Computed values

| Crystal | System | Method | Remark | net Mo gain per ALD cycle at a substrate temperature of 300 °C [atoms/nm²] | net Mo gain per ALD cycle at a substrate temperature of 400 °C [atoms/nm²] |
|---|---|---|---|---|---|
| Mo thermal ALD on Mo(321) (precursor: Mo(C5H5)2H2, reactant: O3) | doses: 10 Pa for 2 s then 100 Pa for 10 s, with 5 s purges | a mean-field microkinetic model on optB88-vdW//rev-vdW-DF2 (worse than guessing on published processes) | this model missed its lab check; every site acts as a step edge in the model; the precursor already loosens a ligand as it lands; the model has no sink for the precursor's carbon, so any that stays limits growth; saturation is unsure, as dense layers rebuild the surface; self-limited growth | 2.1 | 2.0 |